Ga<sub>2</sub>Na<sub>2</sub>GeS<sub>6</sub> (Fdd2, orthorhombic), Pb<sub>Ge</sub> defect, on 1 of 4 sublattice sites; HSE06 hybrid DFT; theoretical widest band gap in the vicinity of the Fermi level 2.834 eV; theoretical HOMO-LUMO energy gap ΔE<sub>HL</sub> 2.834 eV [experiment: undoped Ga2Na2GeS6 (orthorhombic, Fdd2): band gap 3.29 eV]
BaLaF5 (C2/c), Y substituting for Ba, 1 in 6; B1WC; theoretical widest band gap in the vicinity of the Fermi level 7.786 eV; net spin magnetization integrated over the cell 1 μ_B; largest local spin magnetic moment μ<sub>spin</sub> 0.137 μ_B
ZnHg<sub>2</sub>Mg<sub>3</sub>Te<sub>6</sub> (P3m1, trigonal), Zn<sub>Mg</sub><sup>0</sup> defect (site 1 of 3), supercell of 36 atoms; HSE06 hybrid DFT; theoretical widest band gap in the vicinity of the Fermi level 0.967 eV; theoretical HOMO-LUMO energy gap ΔE<sub>HL</sub> 0.967 eV
ZrHf<sub>3</sub>S<sub>2</sub>Se<sub>6</sub> (P1, triclinic), V<sub>Se</sub><sup>0</sup> defect (site 4 of 4), supercell of 36 atoms; rVV10 (remark: doubtful: it relaxed to a cell whose proportions differ from the given one's by over 8%); theoretical widest band gap in the vicinity of the Fermi level 0.810 eV; theoretical HOMO-LUMO energy gap ΔE<sub>HL</sub> 0.000 eV
CdK<sub>2</sub>AsH (P2<sub>1</sub>/m, monoclinic), O<sub>i</sub><sup>0</sup> defect, supercell of 30 atoms; DFT (PBEsol) (remark: doubtful: it relaxed to a cell whose proportions differ from the given one's by over 8%); theoretical widest band gap in the vicinity of the Fermi level 1.090 eV; theoretical HOMO-LUMO energy gap ΔE<sub>HL</sub> 1.090 eV
InNH<sub>5</sub>OF<sub>4</sub> (P-1, triclinic); r2SCAN0; theoretical widest band gap in the vicinity of the Fermi level 8.307 eV; theoretical HOMO-LUMO energy gap ΔE<sub>HL</sub> 8.307 eV
2H-CuScO<sub>2</sub>; r2SCAN0; theoretical widest band gap in the vicinity of the Fermi level 4.681 eV; theoretical HOMO-LUMO energy gap ΔE<sub>HL</sub> 4.681 eV [experiment: CuScO2 (phase not stated): optical gap 3.3 eV]
zinc selenide, Sn<sub>Se</sub> defect, on 1 of 16 sublattice sites; sX-LDA (remark: doubtful); theoretical widest band gap in the vicinity of the Fermi level 0.696 eV [experiment: undoped ZnSe (F-43m): band gap 2.58 eV (298 K)]